Calculated properties

Crystal  Symmetry  System  Method  Remark  Result
(1 1 0)-oriented Ca₂In₂Bi₃ surface  C2/m  8.7 Å film  GGA-PBEsol  -  surface energy per unit area 0.5 J m⁻²
AgIn₂Sn₂  I4mm  v_In× (next to 4 Ag, 4 In and 4 Sn), 25-atom cell  HSE06 hybrid DFT  -  near-Fermi-level density of states (DOS, window half-width ≈ 0.4 eV) 0.380 states/eV per atom
VB3  C2/m  (001) surface, 5.5 Å film  r2SCAN meta-GGA  -  work function Φ 4.4 eV
(1 0 0)-oriented AgInS₂ surface  Pmn2₁  4.1 Å film  BEEF-vdW  -  electron affinity χ 4.2 eV
(1 1 0)-oriented Pb₄Se₃Te surface  P4/mmm  12.4 Å film  HSE06 hybrid DFT  -  average nearest-neighbour interatomic distance 2.882 angstrom; height difference between the highest and lowest nuclei in the film 10.01 angstrom; minimum nearest-neighbour distance 2.812 angstrom
CsRbHCl  R3m  -  HSE12s  -  calculated E_g 4.2 eV
Sn3S5Se  P31m  sheet, 2 layers  rVV10  doubtful  VBM depth below vacuum 6.6 eV
CsCaSbCl₆  P312  Oᵢ×, 27-atom cell, from the pure elements  HSE06 hybrid DFT  -  formation enthalpy 0.7 eV
LaIrPdAs2  P4/nmm  Zr substituting for La, 1 in 8  r2SCAN+SOC  -  near-Fermi-level density of states (DOS, window half-width ≈ 0.4 eV) 0.404 states/eV per atom
Nb₈V  I4/mmm  -  GGA-PBEsol  -  near-Fermi-level density of states (DOS, window half-width ≈ 0.4 eV) 1.405 states/eV per atom; Voigt–Reuss–Hill shear modulus 30.06 GPa; Hill Young's modulus E_H 85.47 GPa; elastic stiffness constant C11 262.6 GPa; elastic stiffness constant C12 142.2 GPa; elastic stiffness constant C13 140.0 GPa
(1 0 0)-oriented Y₅AsSb₄ surface  I4/mmm  8.6 Å film  GGA-PBEsol  -  near-Fermi-level density of states (DOS, window half-width ≈ 0.2 eV) 0.275 states/eV per atom
BaPtZn  P6₃/mmc  v_Pt×, 36-atom cell, from the pure elements  r2SCAN meta-GGA  -  formation enthalpy 1.9 eV